Calculated properties

Compound & Theory & Remark & Adsorption energy from the free atom (negative if bound) [eV] \\
\hline
one Ru adatom on strained Ag(111) (ε$_{xx}$ = ε$_{yy}$ = +3%) & GGA-PBEsol & the same calculation in r2SCAN+rVV10 missed its lab check on metal adatoms & -3.061 \\